optB88-vdW//r2SCAN+rVV10 run on a-SiO2 slab with 4.1 surface OH per nm², Mo(C6H6)2 adsorbed, 1.45 nm² cell (remark: not checked against measurements; a structure isn't fully relaxed; one patch of a glass that a learned potential made; the slab has a lower form) finished: adsorption energy of the intact molecule, negative when bound = -1.21 eV
PBEsol ΔSCF on r2SCAN+rVV10 geometries run on β-Si3N4(0001) with 6.0 NH2 and 6.0 NH per nm², C atom (bonded to 3 H and Al; one of 3 alike) of intact adsorbed AlMe3, coverage 0.67 per nm² (remark: its lab check passed, but had no case like this) finished: C 1s XPS peak position on a binding-energy scale zeroed at the adsorbate-free surface's vacuum level and calibrated with one measured line = 287.00 eV
ωB97M-V//PBE0-D3(BJ) run on the gas-phase reaction MgCl(SMe) → MgCl + SMe (remark: not checked against measurements) finished: BDE_298 = 311.8 kJ/mol, ΔG (298 K, 1 bar) = 272 kJ/mol, ΔG (500 K, 1 bar) = 242 kJ/mol, ΔG (700 K, 1 bar) = 213 kJ/mol
ωB97M-V//ωB97X-D3(BJ) run on gas-phase dissociation WF5(SMe)⁻ → WF4(SMe) + F⁻ (remark: not checked against measurements) finished: dissociation energy D_0 = 3.98 eV